DFT results

Compound; Symmetry; System; Method; Remark; Enthalpy of formation [eV per atom]; observed
trigonal In2GaNAs2; P3m1, No. 156; -; PET-OMAD-S (machine-learned potential); -; -0.06; -
orthorhombic Ga2Al3Sb4As; Imm2, No. 44; -; r2SCAN; -; -0.30; -
trigonal W2MoO9; P-3m1, No. 164; -; LDA; -; -2.42; -
GaAlAs2; Ima2; -; AM05; doubtful: it includes the strain energy of another functional's geometry; -0.38; -
trigonal InGaAlP3; P3m1, No. 156; -; PBEsol; -; -0.36; -
monoclinic GaAl2P3; Cc, No. 9; -; PBE; -; -0.56; -
cubic Sn5C3; P-43m, No. 215; -; MACE-MPA-0 (machine-learned potential); -; 0.81; -
hexagonal Ta2NbN3; P-62m, No. 189; -; PBE+rVV10L; doubtful: it includes the strain energy of another functional's geometry; -1.28; -
Ir2NiCuAl4; Cmmm; -; SevenNet-0 (machine-learned potential); doubtful: it relaxed to a cell whose proportions differ from the given one's by over 8%; -0.74; -
tetragonal ordered Si0.5Sn0.5; I-4m2, No. 119; -; r2SCAN; -; 0.47; -
trigonal Al4TeSe2S; P3m1, No. 156; -; PBE+D3; -; -0.67; -
trigonal ordered Ge0.5Si0.5C; P3m1, No. 156; -; PBEsol; -; 0.06; -
orthorhombic TiV3O8; Pmmm, No. 47; -; r2SCAN; doubtful: it includes the strain energy of another functional's geometry; -2.79; -
tetragonal Zr2NbCo; I-42m, No. 121; -; PBE; -; -0.12; -
hexagonal ordered W0.75Mo0.25S2; P-6m2, No. 187; -; LDA; doubtful: it includes the strain energy of another functional's geometry; -1.12; -
orthorhombic ordered Ta0.5Nb0.5Al3; Cmmm, No. 65; -; MACE-MPA-0 (machine-learned potential); -; -0.39; -
orthorhombic LiPb; Fdd2, No. 43; -; PBEsol; -; -0.24; LiPb (β-brass type, Pm-3m): formation enthalpy -61.2 kJ/mol (298 K)
trigonal Sr3SnI8; P3m1, No. 156; -; rev-vdW-DF2; -; -1.72; -
rhombohedral ordered Sn0.5Ge0.25Si0.25; R3m, No. 160; -; PBE; -; 0.18; -
HfSSe; -; two-dimensional (2D) nanosheet; PBE; -; -1.47; -
Ag2Cu7Sn2Bi; P3m1; -; WC; -; 0.15; -
Hg5STe4; I4/mmm; -; AM05; -; -0.21; -
In7GaP6As2; Pm; -; SCAN; doubtful: it includes the strain energy of another functional's geometry; -0.34; -
ScGa2Al2N5; P-1; -; PBE; -; -0.82; -
hexagonal Na2S (sodium sulphide); P63/mmc, No. 194; -; MACE-MPA-0+D3(BJ) (machine-learned potential); -; -1.12; Na2S (Fm-3m): formation enthalpy -364.8 kJ/mol (298 K)
trigonal Ga4Te2SeS; P3m1, No. 156; -; PBE+D3(BJ); -; -0.44; -
trigonal Ga3AsSb2; P3m1, No. 156; -; r²SCAN+D3(BJ); doubtful: it includes the strain energy of another functional's geometry; -0.27; -
tetragonal Cr2Cu2C; P4/mmm, No. 123; -; PET-OMat-S (machine-learned potential); not the ground state; 0.52; -
orthorhombic Pt10In2CS; Pmmm, No. 47; -; optB88-vdW; doubtful: it includes the strain energy of another functional's geometry; 0.04; -
gamma-Ge3N4; Fd-3m; -; PW91; doubtful: it includes the strain energy of another functional's geometry; 0.08; Ge3N4 (phase not stated): formation enthalpy -15.7 kcal/mol (298 K)
MgCuO2; P-6m2; -; r2SCAN; doubtful: it includes the strain energy of another functional's geometry; -1.80; -
SnSiGe2; Pm; Pm order with 56% unlike pairs; PET-MAD-S 1.6 (machine-learned potential); -; 0.05; -